Q: What does r2SCAN+rVV10 give for SnAtCl in Pnma?
A: The zz component of the Sn electric-field-gradient tensor in its principal axis system is -7.44 ×10²¹ V/m², the tin electric field gradient (EFG) asymmetry parameter is 0.72, the zz component of the At electric-field-gradient tensor in its principal axis system is -71.4 ×10²¹ V/m², the astatine electric field gradient (EFG) asymmetry parameter is 0.07, the zz component of the Cl electric-field-gradient tensor in its principal axis system is 7.67 ×10²¹ V/m² and the chlorine electric field gradient (EFG) asymmetry parameter is 0.06.

Q: What does r2SCAN+rVV10 give for Li₃Pm₂YTe₆ in C2/m, monoclinic?
A: The minimum Li–Te interatomic distance is 3.03 angstrom, the minimum Y–Te interatomic distance is 3.08 angstrom and the minimum Pm–Te interatomic distance is 3.13 angstrom.

Task: estimate the r2SCAN meta-GGA result for ScSi in Pnma, orthorhombic.
Answer: average Bader volume of Sc 11.8 Å3 and average Bader volume of Si 24.3 Å3

Task: estimate the r2SCAN meta-GGA result for Sc₆AlAs₂Se₃ in C2/m, monoclinic.
Answer: As 4p orbital occupancy per atom 4.1, barycentre of the filled part of the As 4p band referenced to the Fermi energy -3.35 eV, Se 4p orbital occupancy per atom 4.8 and barycentre of the filled part of the Se 4p band referenced to the Fermi energy -4.73 eV

Task: estimate the r2SCAN+rVV10 result for C₁₄H₁₀BrMnN₂O₃S in P1̄, triclinic.
Answer: Bader partial charge averaged over N sites -1.31 e, Bader partial charge averaged over H sites 0.09 e, Bader partial charge averaged over Mn sites 1.21 e, Bader partial charge averaged over C sites 0.33 e, Bader partial charge averaged over O sites -1.21 e and Bader partial charge averaged over S sites 0.17 e

Task: estimate the HSE06 hybrid DFT result for CsZnF₃ in P6₃/mmc, hexagonal.
Answer: calculated band gap 7.28 eV

Task: estimate the r2SCAN meta-GGA result for UCu₄Au in F4̄3m, cubic.
Answer: interband ε2 at 0.5 eV 101, interband ε2 at 0.75 eV 61, interband ε2 at 1 eV 29, interband ε2 at 1.25 eV 11, interband ε2 at 1.5 eV 12 and interband ε2 at 2 eV 19

Task: estimate the r2SCAN meta-GGA result for BaInSn in P6₃/mmc, hexagonal.
Answer: plasma frequency ωp 1.61 eV, Fermi velocity vF (rms) 4.00 ×10⁵ m/s, resistivity–mean free path product (ρλ) 87.0 ×10⁻¹⁶ Ω m², lowest free-carrier plasma energy 1.59 eV, largest principal value of ωp 1.64 eV and resistivity–mean free path product along the best axis 74.0 ×10⁻¹⁶ Ω m²

Q: What does r2SCAN shifted to the HSE06 gap give for Bi₂PdAuO₆ in P2₁/c, monoclinic?
A: The b-axis refractive index at 589 nm is 2.94, the refractive index at 589 nm for light polarized almost perpendicular to the bc plane is 3.02 and the refractive index (589 nm, 3° from c) is 3.30.

Q: What does r2SCAN+U give for Y₂NiTiO₆ in P2₁/c, monoclinic?
A: The V/N is 11.2 A^3/atom.

Task: estimate the r2SCAN+rVV10 result for C8H7BrO3 in C2/c.
Answer: average Bader volume of C 9.3 Å3, average Bader volume of H 5.7 Å3, average Bader volume of O 16.3 Å3 and average Bader volume of Br 33.6 Å3

Q: What does r2SCAN meta-GGA give for Sr₂GaOsO₆ in Fm3̄m, cubic?
A: The magnetic moment is 0.00 Bohr magnetons per atom.

Task: estimate the r2SCAN meta-GGA result for CrPd₂Si₃ in Pmc2₁, orthorhombic.
Answer: product of resistivity and electron mean free path along the least favourable axis 80.5 ×10⁻¹⁶ Ω m²

Q: What does r2SCAN meta-GGA give for Sc₇Zr₅ in Cm, monoclinic?
A: The product of resistivity and electron mean free path along the least favourable axis is 37.8 ×10⁻¹⁶ Ω m² and the spin polarisation of the current is -6 %.

Task: estimate the r2SCAN meta-GGA result for MgRhIn₄ in I4/mcm, tetragonal.
Answer: plasma frequency ωp 4.31 eV, Fermi velocity vF (rms) 6.01 ×10⁵ m/s, resistivity–mean free path product (ρλ) 17.0 ×10⁻¹⁶ Ω m², lowest free-carrier plasma energy 4.10 eV, largest principal value of ωp 4.70 eV and resistivity–mean free path product along the best axis 14.8 ×10⁻¹⁶ Ω m²

Q: What does r2SCAN meta-GGA give for Zr₃Fe₂Pd₂As₄ in Pm, monoclinic?
A: The plasma frequency ωp is 1.25 eV, the Fermi velocity vF (rms) is 2.61 ×10⁵ m/s, the resistivity–mean free path product (ρλ) is 87.5 ×10⁻¹⁶ Ω m², the lowest free-carrier plasma energy is 0.88 eV, the largest principal value of ωp is 1.50 eV and the resistivity–mean free path product along the best axis is 63.3 ×10⁻¹⁶ Ω m².